## bare TiN(100), inhibitor layer of acetic acid (bound by AcOH → C2H3O2* + ½ H2), 1.78 nm² cell
optB88-vdW//r2SCAN+rVV10 results
remark: r2SCAN+rVV10 missed its lab check on layers' densities and losses
differential adsorption reaction energy per molecule, 0 → 0.6 molecules/nm² (negative = exothermic): -2.38 eV
differential adsorption reaction energy per molecule, 0.6 → 1.1 molecules/nm² (negative = exothermic): -2.46 eV
differential adsorption reaction energy per molecule, 1.1 → 1.7 molecules/nm² (negative = exothermic): -2.45 eV
differential adsorption reaction energy per molecule, 1.7 → 2.2 molecules/nm² (negative = exothermic): -2.48 eV
differential adsorption reaction energy per molecule, 2.2 → 3.4 molecules/nm² (negative = exothermic): -2.50 eV
differential adsorption reaction energy per molecule, 3.4 → 3.9 molecules/nm² (negative = exothermic): -2.47 eV

## clean Mo(110), inhibitor layer of phenol (bound by phenol → C6H5O* + ½ H2), surface cell area 1.54 nm²
r2SCAN+rVV10 results
remark: this method missed its lab check on layers' densities and losses; its electronic state is in doubt
differential adsorption reaction energy per molecule, 2.6 → 3.3 molecules/nm² (negative = exothermic): -0.08 eV

## clean Cu(111), inhibitor layer of (dimethylamino)dimethyl(octyl)silane (bound by SiMe2(nOct)(NMe2) → SiC12H28N* + ½ H2), surface cell area 1.48 nm²
r2SCAN+rVV10 results
remark: this method missed its lab check on layers' densities and losses
differential adsorption reaction energy per molecule, 0 → 0.7 molecules/nm² (negative = exothermic): -1.18 eV
differential adsorption reaction energy per molecule, 0.7 → 1.3 molecules/nm² (negative = exothermic): -0.83 eV
differential adsorption reaction energy per molecule, 1.3 → 2 molecules/nm² (negative = exothermic): 0.16 eV

## clean W(110), ordered monolayer of the phosphonic acid C12H24F3O3P (R-PO(OH)2 → RPO3H* + ½ H2, R = 12,12,12-trifluorododecyl)
r2SCAN+rVV10 on rev-vdW-DF2 geometries results
remark: not checked against measurements; a small difference, which magnifies errors
reaction energy ΔEr per molecule inserted into the monolayer (from 3.54 to 4.04 molecules/nm², negative if downhill): -4.3 eV
reaction energy ΔEr per molecule inserted into the monolayer (from 4.04 to 4.72 molecules/nm², negative if downhill): -5.3 eV

## amorphous HfO2 with 6.7 OH per nm², inhibitor layer of 3-hexyne (bound by hexyne + H* → C6H11*), 1.19 nm² cell
rev-vdW-DF2//r2SCAN+rVV10 results
remark: r2SCAN+rVV10 missed its lab check on layers' densities and losses; one patch of a glass that a learned potential made; this layer may not form
differential adsorption reaction energy per molecule, 0 → 0.8 molecules/nm² (negative = exothermic): -1.77 eV
differential adsorption reaction energy per molecule, 0.8 → 1.7 molecules/nm² (negative = exothermic): -1.68 eV
differential adsorption reaction energy per molecule, 1.7 → 2.5 molecules/nm² (negative = exothermic): -1.56 eV
differential adsorption reaction energy per molecule, 2.5 → 3.3 molecules/nm² (negative = exothermic): -1.08 eV

## Cu2O(100) with 5.6 bridging OH/nm² (model of native copper oxide), inhibitor layer of butanal (bound by butanal → C4H8O*), surface cell area 1.43 nm²
optB88-vdW//r2SCAN+rVV10 results
remark: r2SCAN+rVV10 missed its lab check on layers' densities and losses; sensitive to the site; this layer may not form
differential adsorption reaction energy per molecule, 4.2 → 4.9 molecules/nm² (negative = exothermic): -0.38 eV
differential adsorption reaction energy per molecule, 4.9 → 5.6 molecules/nm² (negative = exothermic): 0.15 eV

## bare Pt(111), ordered monolayer of the thiol C12H26S (R-SH → RS* + ½ H2, R = dodecyl)
optB88-vdW on rev-vdW-DF2 geometries results
remark: not checked against measurements; a small difference, which magnifies errors
reaction energy ΔEr per molecule inserted into the monolayer (from 3.75 to 4.28 molecules/nm², negative if downhill): -2.4 eV
reaction energy ΔEr per molecule inserted into the monolayer (from 4.28 to 5.00 molecules/nm², negative if downhill): -1.8 eV

## clean (101) facet of anatase-phase TiO2, ordered monolayer of the thiol C18H38S (R-SH → RS* + H*, R = octadecyl, H* on a surface anion)
r2SCAN+rVV10 on rev-vdW-DF2 geometries results
remark: not checked against measurements; a small difference, which magnifies errors; at one density or more, not every molecule is bonded to the surface; at one density or more, protons moved, so the layer isn't quite the equation's product
reaction energy ΔEr per molecule inserted into the monolayer (from 3.45 to 5.17 molecules/nm², negative if downhill): -2.0 eV

## methyl-terminated amorphous SiO2 with residual OH (2.8 Si-CH3 and 1.4 OH per nm²), a model of SiOCH, inhibitor layer of methoxytrimethylsilane (bound by SiMe3(OMe) + H* → SiC3H9* + CH4O), surface cell area 1.45 nm²
ωB97M-V//r2SCAN+rVV10 results
remark: r2SCAN+rVV10 missed its lab check on layers' densities and losses; another form might fill its gaps; one patch of a glass that a learned potential made; the slab may have a lower form; this layer may not form
differential adsorption reaction energy per molecule, 0 → 0.7 molecules/nm² (negative = exothermic): -0.49 eV
differential adsorption reaction energy per molecule, 0.7 → 1.4 molecules/nm² (negative = exothermic): 0.68 eV

## clean Ru(0001), inhibitor layer of 1-octanethiol (bound by OctSH → C8H17S* + ½ H2), surface cell area 1.57 nm²
RPBE//r2SCAN+rVV10 results
remark: r2SCAN+rVV10 missed its lab check on layers' densities and losses
differential adsorption reaction energy per molecule, 0 → 0.6 molecules/nm² (negative = exothermic): -0.96 eV
differential adsorption reaction energy per molecule, 0.6 → 1.3 molecules/nm² (negative = exothermic): -0.93 eV
differential adsorption reaction energy per molecule, 1.3 → 1.9 molecules/nm² (negative = exothermic): 0.05 eV
differential adsorption reaction energy per molecule, 1.9 → 2.5 molecules/nm² (negative = exothermic): -1.21 eV
differential adsorption reaction energy per molecule, 2.5 → 3.2 molecules/nm² (negative = exothermic): -1.17 eV
differential adsorption reaction energy per molecule, 3.2 → 3.8 molecules/nm² (negative = exothermic): -0.90 eV

## clean Au(111), ordered monolayer of the phosphonic acid C6H7O3P (R-PO(OH)2 → RPO3H* + ½ H2, R = phenyl)
BEEF-vdW on rev-vdW-DF2 geometries results
remark: not checked against measurements; without the herringbone reconstruction; a small difference, which magnifies errors
reaction energy ΔEr per molecule inserted into the monolayer (from 3.43 to 3.92 molecules/nm², negative if downhill): 0.3 eV
reaction energy ΔEr per molecule inserted into the monolayer (from 3.92 to 4.58 molecules/nm², negative if downhill): -0.7 eV

## native oxide of tungsten, modeled as amorphous WO3 with 4.1 OH per nm², inhibitor layer of acetic acid (bound by AcOH + OH* → C2H3O2* + H2O), surface cell area 1.46 nm²
HSE06-D3(BJ)//r2SCAN+rVV10 results
remark: r2SCAN+rVV10 missed its lab check on layers' densities and losses; another form might fill its gaps; one patch of a glass that a learned potential made
differential adsorption reaction energy per molecule, 2.7 → 3.4 molecules/nm² (negative = exothermic): 0.43 eV
differential adsorption reaction energy per molecule, 3.4 → 4.1 molecules/nm² (negative = exothermic): 0.68 eV